Calculated properties

Crystal & Space group & System & Theory & Remark & Result \\
\hline
Cu2HgSiS4 & I-42m & temperature: 600, bands: hse06, carriers: holes, doping: 19 & strained cells' stresses (r2SCAN) & - & longitudinal modulus, as AMSET was given it 121 GPa \\
K2NaVOF5 & I4mm & - & r2SCAN+U & the magnetic order is undecided & net moment 0.10 μB per atom \\
Cu2MgSiTe4 & I-4 & - & DD-r2SCANH with spin-orbit coupling & - & theoretical band gap 1.18 eV \\
Zr4N5 & C2/m & - & r2SCAN meta-GGA & - & phonon-limited resistivity at 300 K along the best direction in r2SCAN 50.91 μΩ cm \\
Hg2TeS & R3m & - & r2SCAN+rVV10 & - & density 7.75 g/cm³; energy above competing phases 65 meV/atom; cohesive energy 1.90 eV/atom; states at Fermi level 0.04 per eV per atom \\
Cd2GeI6 & R-3m & - & DD-r2SCANH with spin-orbit coupling & - & excess of the least direct gap over the band gap by DD-r2SCANH 0.21 eV \\
Hf4TiN4 & I4/m & - & r2SCAN meta-GGA & the magnetic order is undecided & net moment 0.04 μB per atom \\
Cu3MgV4O14 & P1 & temperature: 300 & Boltzmann equation in the hybrid HSE06 & - & mean width of the phonons, as a share of their frequency, at 300 K by the Boltzmann equation in HSE06 3.58 %; share of the lattice thermal conductivity that is tunnelling between modes at 300 K by the Boltzmann equation in HSE06 29.20 % \\
BaLa2PdO5 & P4/mbm & - & r2SCAN+rVV10 & - & volume 15.4 Å³ per atom \\
KAg3Zn2 & P6/mmm & - & r2SCAN, with independent particles & - & film's extinction coefficient k at 193 nm 1.14; film's refractive index n at 193 nm 0.95 \\
Sr2Cu(AsO4)2 & C2/m & - & r2SCAN+U & - & largest atomic moment 0.71 μB; magnetisation 0.00 T; lead of parallel spins over the best other order -10 meV per magnetic atom \\
Zr3Se4 & Cmmm & - & r2SCAN meta-GGA & - & volume 22.4 Å³ per atom \\